| compound | space group | system | functional | remark | result |
|---|---|---|---|---|---|
| amorphous InGaZnO4 generated with a cooling rate of 270 K/ps | - | O atom (neighbours Ga at 1.87 Å (which has 4 O), Ga at 1.88 Å (4 O), Zn at 2.01 Å (3 O); 2.83 Å from the defect) at an O vacancy (charge +1; the missing O was bonded to 1 In and 3 Zn; nearest metals In at 1.6 Å, Zn at 1.9 Å, Zn at 2.3 Å, Zn at 2.4 Å and Ga at 3.6 Å) | LAK on r2SCAN geometries | not checked against measurements; a learned potential made the glass; this form is never the stable one in HSE06 | Fermi contact coupling A_iso of ¹⁷O -43.7 MHz; oxygen-17 principal hyperfine parameter A of smallest magnitude -31.3 MHz; ¹⁷O HFC tensor principal value of intermediate magnitude -31.5 MHz; largest-magnitude principal component of the oxygen-17 hyperfine interaction -68.2 MHz |
| amorphous sp²-bonded BN | - | one N2 molecule, at one cell's bottleneck, in a ring of 8 B and 8 N atoms, centred 2.1 Å from the nearest atom of the undisturbed glass, closest contact N to B 1.97 Å | transition-state theory on r2SCAN+rVV10 | not checked against measurements; the glass is a bond-switching model; for the intact gas, which may also react with the glass; uncertain by an order of magnitude or more; a real film may be far more permeable | log10 P at 25 °C for that cell (dilute-gas permeability P in mol/(m·s·Pa)) -43.5; log10 P at 200 °C for that cell (dilute-gas permeability P in mol/(m·s·Pa)) -33.1; log10 P at 400 °C for that cell (dilute-gas permeability P in mol/(m·s·Pa)) -27.8 |
| gaseous WF4 | - | 10 Pa in 100 Pa of N2 | unimolecular rate theory on ωB97M-V//PBE0-D3(BJ) | this method missed its lab check on main-group rates; the fastest channel needs a change of spin, so may be far slower | log10 of an upper bound on the summed rates of all one-step unimolecular decomposition channels in s⁻¹ at 100 °C -55.1; log10 of an upper bound on the summed rates of all one-step unimolecular decomposition channels in s⁻¹ at 200 °C -40.0; log10 of an upper bound on the summed rates of all one-step unimolecular decomposition channels in s⁻¹ at 300 °C -30.3; log10 of an upper bound on the summed rates of all one-step unimolecular decomposition channels in s⁻¹ at 400 °C -23.6 |
| gas-phase formation of Ni(SiH3)Cl and SiH3Cl from NiCl2 and Si2H6 by silylation | - | - | CCSD(T)//ωB97X-D3(BJ) (ωB97X-V for some structures) | not checked against measurements; the saddle lies below the separated products; a large T1 diagnostic; its basis overbinds saddles with such heavy atoms, so the barrier is probably too low | activation enthalpy at 298 K relative to the separated reactants on the triplet surface 44.9 kJ mol⁻¹ |
| B-O bond breaking by aqueous HF etchant in a BF2-OSi(OH)3 cluster model of BSG (borosilicate glass) | - | with 3 extra explicit water molecules and 1 M etchant, via an associative route | DLPNO-CCSD(T)/CBS//B3LYP-D4 plus ωB97M-V/SMD solvation | this method missed its lab check; the change with temperature is unreliable; rough, as its top isn't a saddle | log10 of the per-bond transition state theory rate in s⁻¹ at 80 °C in 1 M etchant 2.1 |
| gaseous Zr(O)H | - | name: hydridooxozirconium | CCSD(T)//ωB97X-D3(BJ) | not checked against measurements; spin-contaminated | EA (vertical) 1.32 eV; AEA 1.38 eV; first VDE of the corresponding monoanion 1.39 eV |
| N_Se point defect in suspended monolayer GaSe | - | - | r2SCAN+rVV10 | a lower bound, as the guest's own compounds aren't counted; not checked against measurements | formation energy of the neutral defect under Ga-rich conditions, with μ_N referenced to N2 gas 0.90 eV; formation energy of the neutral defect under Se-rich conditions, with μ_N referenced to N2 gas 2.16 eV |
| zinc-blende GaAs | F-43m | interstitial H, charge 0, spin 1/2, about C3v symmetry, nucleus: Ga with 4 As at 2.43 to 2.46 Å, 6.8 Å from the atom with the most spin, mean of 3 alike | HSE06 | this charge is never the stable one; the isotropic part lacks core polarization | A_iso(⁶⁹Ga) 62.9 MHz; ⁶⁹Ga anisotropic hyperfine parameter b (A∥ = a + 2b) 1.94 MHz |
| monoclinic zirconium(IV) oxide | - | germanium atom occupying a zirconium lattice site, charge -1, spin 1/2, about C1 symmetry, nucleus: O with 1 Ge at 1.87 Å and 2 Zr at 2.11 to 2.12 Å, 1.87 Å from the atom with the most spin | r2SCAN on HSE06 geometries | this charge is never the stable one | ¹⁷O NQCC -3.08 MHz; atomic spin population (Voronoi partitioning) 0.057 electrons |
| Zn(C2H5)* dissociation into Zn* and C2H5* on Cu(111) | - | - | harmonic transition-state theory on optB88-vdW//rev-vdW-DF2 | the same calculation in rev-vdW-DF2 missed its lab check on barriers | log10 of the rate constant of the forward reaction in s⁻¹ at 200 °C 2.2; log10 of the rate constant of the forward reaction in s⁻¹ at 300 °C 3.9; log10 of the rate constant of the forward reaction in s⁻¹ at 400 °C 5.1; log10 of the reverse rate constant in s⁻¹ at 300 °C, per site at unit coverages 9.3 |
| Pt (111), bare | - | reaction RuCp2 → Ru(C5H5)* + C5H5* (RuCp2 = bis(cyclopentadienyl)ruthenium), 10 Pa gas pressure, 1.07 nm² cell | transition-state theory on r2SCAN+rVV10 | this method missed its lab check on sticking probabilities; a higher saddle may lie on the way; crowded by its periodic images; its electronic state is in doubt; the adsorbed molecule has a nearly broken bond | Arrhenius activation energy of the surface reaction starting from the adsorbed state at 250 °C 0.25 eV; log10 of the first-order pre-exponential factor for reaction of the adsorbed species in s⁻¹ at 250 °C 13.7; base-10 logarithm of the unimolecular rate constant from the adsorbed state in s⁻¹ at 250 °C 11.3 |
| interstitial O in amorphous In-Ga-Zn oxide (In:Ga:Zn = 1:3:6) | - | at a site where it rests at charge 0 as a peroxide ion, with O bonded to Zn at 1.97 Å, In at 2.19 Å, and O bonded to Ga at 1.86 Å, Zn at 2.13 Å, Zn at 2.23 Å, Fermi level at the conduction band minimum, against ½O2 | r2SCAN | a learned potential made the glass; not checked against measurements, and a related check on crystals missed; one site in one model | formation energy in charge state 0 0.26 eV; formation energy in charge state -2 -1.82 eV |
| Mg/Si co-substituted wurtzite AlN with cation-site fractions of 8.33% Mg and 8.33% Si | - | (0001) film, in-plane biaxial strain +2%, a single quasi-random Al40Mg4Si4N48 configuration | PBEsol | not checked against measurements | static dielectric constant perpendicular to c at fixed strain 8.88; κ33 (static, fixed strain) 10.47 |
| isolated neutral As–Tl atom pair | - | lowest electronic state found, relative to the separated-atom limit | scalar-relativistic r2SCAN | not checked against measurements | two-body interaction energy at 0.35 Å separation 9198.9 eV; two-body interaction energy at 0.4 Å separation 6346.4 eV; two-body interaction energy at 0.45 Å separation 4486.7 eV; two-body interaction energy at 0.5 Å separation 3200.2 eV; two-body interaction energy at 0.6 Å separation 1697.4 eV; two-body interaction energy at 0.7 Å separation 973.7 eV |
| pre-reaction adduct for gas-phase formation of MoO2(OSiH3)Br and HBr from MoO2Br2 and SiH3OH | - | singlet; second reactant: a molecular model of a lone silanol, in its smallest model; surface modeled: silica | ωB97X-D3(BJ) | - | interatomic distance R(Mo-Br) for the bond cleaved during the reaction 2.45 Å; Mayer bond order of the Mo–Br bond broken in the reaction 0.93; interatomic distance R(H-O) for the bond cleaved during the reaction 0.97 Å; Mayer bond order of the H–O bond broken in the reaction 0.92; molybdenum–oxygen distance for the bond that the reaction forms 2.38 Å; Mayer bond order of the new Mo–O bond made by the reaction 0.21 |
| gaseous TaH | - | name: tantalum monohydride | B2GP-PLYP-D3(BJ)//ωB97X-D3(BJ) | the singlet is spin-contaminated, so the true gap is probably about twice this; a ground state's spin is unsure | triplet-to-singlet electronic energy change 0.34 eV |
| LaNi2AsN | Cmcm, #63 | r2SCAN-relaxed structure, a < c < b | PBEsol + Boltzmann transport with a constant mean free path | the same calculation in r2SCAN missed its lab check | single-band carrier concentration at 295 K from the absolute value of the mean RH 7.09 ×10²² cm⁻³; Hall mobility at 295 K divided by the mean free path in nm 0.596 cm²/(V s) |
| gas-phase reaction Al(CH3CH(CH2)CH3)2(dmap) → Al(CH3CH(CH2)CH3)2 + dmap | - | dmap: 1-dimethylamino-2-propoxide | RPBE//PBE0-D3(BJ) | not checked against measurements | molar enthalpy of reaction at 298 K 433.9 kJ mol⁻¹ |
| 4H-SiC | P63mc | interstitial Si, 4H polytype, charge 0, on the Si site with 4 C at 1.89 to 1.90 Å, atom: C with 5 Si at 1.89 to 2.03 Å, 1.9 Å from the defect | HSE06 ΔSCF on r2SCAN geometries | such values missed their lab check | C 1s binding energy shift with respect to the corresponding site in the pristine bulk 0.87 eV; C 1s core-level shift with respect to the site-averaged pristine bulk value 0.90 eV |
| adsorbate-free Ge(001)-(2×1) | - | reaction Ga (adatom) + Ge (top layer) → Ga (top layer) + Ge (adatom) (an adatom's exchange into the top layer), 2.56 nm² slab cell | transition-state theory on RPBE//r2SCAN+rVV10 | not checked against measurements | log10 of the rate constant in s⁻¹ at 300 °C 6.4; log10 of the rate constant in s⁻¹ at 400 °C 7.4; log10 of the rate constant in s⁻¹ at 500 °C 8.1 |
| amorphous In-Ga-O with In:Ga = 1:1 | - | O atom (neighbours Ga at 1.82 Å (which has 4 O), Ga at 1.90 Å (4 O), In at 2.25 Å (5 O), In at 2.56 Å (7 O); 2.57 Å from the defect) at an O vacancy (charge +2; the missing O was bonded to 2 In and 1 Ga; nearest metals Ga at 2.5 Å, In at 2.5 Å, In at 2.6 Å, Ga at 2.7 Å and In at 3.4 Å), smeared by 1 eV, energy axis anchored to the peak position measured for ZnO | r2SCAN with half a core hole | such values missed their lab check; a learned potential made the glass | O K-edge absorption onset at a cross section of 0.25 Mb 532.46 eV; spectral centroid Ec of the oxygen K-edge absorption in the range 528 to 548 eV 538.90 eV; O K-edge XAS peak position (1st of 4 peaks) 534.5 eV; absorption peak position E_peak at the O K edge (peak 2 of 4) 537.1 eV; O K-edge absorption peak energy (3rd of 4 peaks) 541.3 eV; E_peak (O K-edge XAS, peak 4 of 4) 544.2 eV |
| rutile-phase TiO2 containing 1 Ga and 1 P in place of Ti atoms per 8 formula units | - | energetically most favorable arrangement found, stress-free monoclinic cell (Cm), referred to ideal rutile axes with a ≤ b | PBEsol on r2SCAN+rVV10 geometries | this method missed its lab check; functionals give different space groups | electronic contribution to the permittivity along a 6.13; optical dielectric constant along the b axis 6.13; optical dielectric constant along the c axis 7.45 |
| wurtzite-type GaN with indium substituted on 16.7% of the cation sites | - | fully relaxed, single Ga40In8N48 SQS, single domain | LDA | not checked against measurements | piezoelectric tensor component e33 0.90 C/m²; piezoelectric tensor component e31 -0.50 C/m²; piezoelectric tensor component e15 -0.35 C/m²; effective piezoelectric stress coefficient e31,f of a clamped film -0.75 C/m² |
| gas-phase dissociative electron attachment e⁻ + ZrF4(NMe3) → ZrF3(NMe3)⁻ + F | - | - | r2SCAN-D4//ωB97X-D3(BJ) | not checked against measurements | 0 K thermochemical threshold energy 6.55 eV |